Calculations on MgZn7SeTe7 [Pmm2, No. 25] with r²SCAN yield a polycrystalline transverse sound velocity of 2.114 km s⁻¹ and a θD^el of 230.3 K.